According to r2SCAN, YPt in Cmcm, orthorhombic has a dip position in the reflection spectrum of 620 nm and a reflectance R(λ_dip) of 40 %.
According to r2SCAN+U, Ba3Fe2O7 in I4/mmm, tetragonal has a dip position in the reflection spectrum of 630 nm and a reflectance R(λ_dip) of 16 %.